compound & symmetry & case & theory & remark & result \\
\hline
AuAg & #166 & (11-20) facet, thickness t = 5.8 Å & revPBE & doubtful & DOS within ~0.2 eV of EF 0.409 states/eV per atom \\
2H-gold & - & (0001) facet, thickness t = 12.2 Å & PBEsol & - & DOS within ~0.2 eV of EF 0.324 states/eV per atom \\
dihafnium sulfide (Hf2S) & #194 & (10-10) facet, thickness t = 11.6 Å & PBEsol & - & DOS within ~0.2 eV of EF 0.752 states/eV per atom \\
fluorite-type LaH2 & Fm-3m & (311) surface, 10.1 Å film & WC & - & DOS within ~0.2 eV of EF 0.349 states/eV per atom \\
NbW2Mo2 & #8 & (0 1 0) facet, thickness t = 4.5 Å & PBE & - & DOS within ~0.2 eV of EF 1.187 states/eV per atom \\
WGe & P213 & (001) surface, 5.0 Å film & r2SCAN & - & DOS within ~0.2 eV of EF 0.410 states/eV per atom \\
CoCuAl & - & slab cut parallel to the (100) plane, ≈7 Å thick, Al → In substitution at the outermost Al sites & PBE & - & DOS within ~0.2 eV of EF 0.897 states/eV per atom; spin polarization near the Fermi level -32.52 %; largest atomic spin magnetic moment 1.354 Bohr magnetons \\
CSi2 & #12 & - & LDA & - & DOS within ~0.2 eV of EF 0.194 states/eV per atom \\
ordered Ta0.5Nb0.5Se4 & #89 & - & r2SCAN & - & DOS within ~0.2 eV of EF 0.222 states/eV per atom \\
3C-silver & - & (1 1 1) facet, thickness t = 12.0 Å & PBE & - & DOS within ~0.2 eV of EF 0.290 states/eV per atom \\
beta-gold monoselenide & #12 & - & PBEsol & - & DOS within ~0.2 eV of EF 0.167 states/eV per atom; mean Fermi velocity ⟨vF⟩ 5.196 10⁵ m/s \\
AuGa & - & (001) film, about 13 Å thick, with Sn for the outermost Ga & LDA & - & DOS within ~0.2 eV of EF 0.420 states/eV per atom \\
MoCoSi & #216 & (1 1 0) facet, thickness t = 9.8 Å & PBEsol & doubtful & DOS within ~0.2 eV of EF 0.625 states/eV per atom \\
Mn2Fe3 & #12 & (1 0 0) facet, thickness t = 6.9 Å & revPBE & doubtful & DOS within ~0.2 eV of EF 1.670 states/eV per atom \\
ZrSn2 & Fddd & - & LDA & - & DOS within ~0.2 eV of EF 0.380 states/eV per atom \\
ordered NbS1.5Te0.5 & #31 & atomically thin sheet, thickness of 4 layers & PBEsol & - & DOS within ~0.2 eV of EF 0.748 states/eV per atom \\
Ca2Au2Pb & #127 & (1 0 0) facet, thickness t = 3.9 Å & LDA & doubtful & DOS within ~0.2 eV of EF 0.589 states/eV per atom \\
Si2CGe & #160 & (11-20) facet, thickness t = 10.0 Å & PBE+rVV10L & - & DOS within ~0.2 eV of EF 0.316 states/eV per atom \\
CdI2-type cobalt dioxide & - & - & PBE+D3(BJ) & doubtful: the pseudopotential, basis or grid may have caused an error & DOS within ~0.2 eV of EF 0.815 states/eV per atom; spin polarization near the Fermi level -62.80 %; largest atomic spin magnetic moment 0.671 Bohr magnetons \\
CoNiGeSi & P21 & (100) surface, 9.2 Å film & r2SCAN & - & DOS within ~0.2 eV of EF 0.610 states/eV per atom \\
WSiGe & #59 & (0 1 0) facet, thickness t = 4.0 Å & LDA & - & DOS within ~0.2 eV of EF 1.159 states/eV per atom \\
FeMoSi2 & #4 & - & vdW-DF-cx & - & DOS within ~0.2 eV of EF 0.786 states/eV per atom; spin polarization near the Fermi level 2.40 %; largest atomic spin magnetic moment 0.160 Bohr magnetons \\
GeSi2C2Sn & #44 & (1 0 0) facet, thickness t = 9.3 Å & PBEsol & - & DOS within ~0.2 eV of EF 0.238 states/eV per atom \\
2H-niobium disulfide & - & atomically thin sheet, thickness of 3 layers & PBE+D3(BJ) & - & DOS within ~0.2 eV of EF 0.852 states/eV per atom \\
Hf3Zr2TiN6 & #12 & (1 0 0) facet, thickness t = 4.7 Å & r2SCAN & - & DOS within ~0.2 eV of EF 0.601 states/eV per atom \\
Ni2GaSb & #31 & (1 0 0) facet, thickness t = 7.3 Å & PBEsol & - & DOS within ~0.2 eV of EF 0.719 states/eV per atom \\
TiMoN & #109 & - & PBEsol & - & DOS within ~0.2 eV of EF 0.813 states/eV per atom \\
Sr2VO4 & - & slab cut parallel to the (001) plane, ≈13 Å thick, Sr → Ca substitution at the outermost Sr sites & PBEsol & - & DOS within ~0.2 eV of EF 0.403 states/eV per atom; spin polarization near the Fermi level 83.87 %; largest atomic spin magnetic moment 0.675 Bohr magnetons \\
TiTaSi4 & F222 & (110) surface, 8.3 Å film & r2SCAN & - & DOS within ~0.2 eV of EF 0.501 states/eV per atom \\
pyrite copper disulfide & - & (0 0 1) facet, thickness t = 8.6 Å & PBEsol & - & DOS within ~0.2 eV of EF 0.625 states/eV per atom \\
AlCu & P-6m2 & (11-20) surface, 9.8 Å film & revPBE & - & DOS within ~0.2 eV of EF 0.299 states/eV per atom \\
NbMoS3Se & #8 & atomically thin sheet, thickness of 2 layers & PBE+D3(BJ) & - & DOS within ~0.2 eV of EF 0.482 states/eV per atom \\